With CCSD(T)//ωB97X-D3(BJ), we obtain for e + FeOBr → O + FeBr+ + 2e (dissociative ionization, gas phase) (remark: not checked against measurements; some of this molecule's thresholds have a large triples correction) a thermochemical threshold energy at 0 K of 12.73 eV.
Calculations on acetic acid adsorbed on bare anatase TiO2(101) (molecular adsorption, coverage 0.86 nm⁻²) with HSE06-D3//r2SCAN+rVV10 yield an adsorption energy (negative if bound) of -1.33 eV.
Calculations on a surface Al atom (bonded to 3 N, and to N of the adsorbate; 0.1 Å below the adsorbate-free surface's top heavy atom) beside reacted SiMe3(NMe2) (split into C4H12NSi (on Al and N) and CH3 (on Al)) on bare AlN(10-10) (coverage 1.08 per nm²) with r2SCAN ΔSCF on r2SCAN+rVV10 geometries (remark: its lab check passed, but had no case like this; its calibration, in a metal, may not carry over; other products may be lower) yield a core-level Al 2p3/2 binding energy (from the vacuum level of the adsorbate-free surface, calibrated to one measured line) of 77.63 eV.
With r2SCAN+rVV10, we obtain for the reaction O-H* + HfCp2Me2 → O-Hf(C5H5)2Me* + CH4 (HfCp2Me2 = bis(cyclopentadienyl)dimethylhafnium) at a full inhibitor layer of trimethoxy(propyl)silane (bound by Si(nPr)(OMe)3 + H* → SiC5H13O2* + CH4O; 2.8 per nm²) on amorphous SiO2 film surface with an areal OH density of 4.1/nm² (lateral cell area: 1.45 nm²) (remark: not checked against measurements; from a constrained structure, not a true saddle; one patch of a glass that a learned potential made; the slab has a lower form) a transition-state energy (relative to the separated reactants) of 4.01 eV, an activation barrier (from the adsorbed state) of 4.61 eV and a shift of the transition-state energy by the inhibitor (inhibited less uninhibited surface, each at its best site) of 4.75 eV.
Calculations on the O_N-Mg_Si complex in beta-trisilicon tetranitride (charge 0, spin 1/2, on the N site with 3 Si at a mean 1.74 Å, about C1 symmetry, nucleus: Mg with 3 N at 1.91 to 2.00 Å and 1 O at 1.96 Å, part of the defect, 2.0 Å from the atom with the most spin) with r2SCAN on HSE06 geometries (remark: the sign means little, as η is near 1) yield a quadrupole coupling eQVzz/h of ²⁵Mg of -9.33 MHz.
With ωB97X-D3(BJ), we obtain for the reactant complex of the gas-phase reaction Al(CH3)3 + Si(OH)(NH2)3 → Al(OSi(NH2)3)(CH3)2 + CH4 (singlet; second reactant: a molecular model of a silanol on nitride; surface modeled: silicon nitride) an entropy at 298 K and 1 bar relative to the separated reactants of -191.4 J/(mol K), a Al-N distance (additional bond between the two reactants) of 2.06 Å, a Al-N Mayer bond order (additional bond between the two reactants) of 0.52 and a total Hirshfeld charge on the first reactant's atoms of -0.28 e.
Calculations on the gas-phase dissociative ionization e⁻ + InCpMe2 → InCpMe + CH3⁺ + 2 e⁻ with r2SCAN-D4//ωB97X-D3(BJ) (remark: not checked against measurements) yield a thermochemical threshold energy at 0 K of 12.37 eV.
With transition-state theory on HSE06-D3(BJ)//r2SCAN+rVV10 with a ωB97M-V cluster correction, we obtain for the etch step (*Si)2(*SiH)Ge(OH) + H2O(g) → (*Si)2Ge(OH)2 + *SiH2 (H2O breaking the Ge-Si dimer bond) on Si0.5Ge0.5(100)(2×1) with two H per dimer (one on each atom) (cleavage of the 2.46 Å bond of the Ge initially coordinated by O at 1.81 Å and Si at 2.40, 2.42 and 2.46 Å, cell area 1.22 nm²) (remark: r2SCAN+rVV10 missed its lab check on barriers; one random arrangement of the alloy) a log10 of the rate of crossing the barrier in s⁻¹ (from the gas at 1 Torr, per free site, 25 °C) of -16.4, a log10 of the rate of crossing the barrier in s⁻¹ (from the gas at 1 Torr, per free site, 250 °C) of -8.4, a log10 of the rate of crossing the barrier in s⁻¹ (from the gas at 1 Torr, per free site, 600 °C) of -4.0, a log10 of the rate constant of crossing the barrier in s⁻¹ (from the adsorbed state, 25 °C) of -13.9, a log10 of the rate constant of crossing the barrier in s⁻¹ (from the adsorbed state, 250 °C) of -2.9 and a log10 of the rate constant of crossing the barrier in s⁻¹ (from the adsorbed state, 600 °C) of 2.9.
Calculations on the etch step *NbOF2 + *F → NbOF3(g) (the Nb is an adatom, and takes F from the terrace) on (110) surface of niobium carrying 0.8 F per nm² on the terrace (lateral cell area of 1.23 nm²) with r2SCAN+rVV10 (remark: not checked against measurements; the saddle may be that of another motion) yield a reverse barrier (from the adsorbed products) of 0.13 eV.
Calculations on interstitial oxygen near the interface between amorphous Al2O3 and the underlying amorphous InGaZnO4 (5.3 Å into the amorphous InGaZnO4 from interface 2, bonded to 1 Ga + 1 O + 1 Zn at charge +2, bonded to 1 Ga + 2 In at charge -2) with TASK (remark: one site in one model; a metastable level in HSE06; the same calculation in HSE06 missed its lab check) yield a transition level above valence band of amorphous InGaZnO4 (0/-1) of 1.11 eV.
With DFT (r2SCAN), we obtain for polar orthorhombic (space group No. 29) Hf0.5Zr0.5O2 co-substituted with Y (6.25% of cation sites) and Ti (3.12% of cation sites) plus compensating O-site vacancies (1.56% of O sites) (stress-free, one Zr15Hf14Y2TiO63 SQS, homogeneous ferroelectric reversal along the tetragonal-mediated path) (remark: not checked against measurements) a switching barrier of 34.3 meV per formula unit, an energy of the reversed state relative to the start, with the dopants left in place of 2.9 meV per formula unit and a spontaneous polarization (half the charge switched along c) of 46.8 μC/cm².
With r2SCAN-D4//ωB97X-D3(BJ), we obtain for the gas-phase ion-pair formation e⁻ + BH(OMe) → BH⁻ + OCH3⁺ (rearranged) + e⁻ (remark: not checked against measurements) a thermochemical threshold energy at 0 K of 12.29 eV.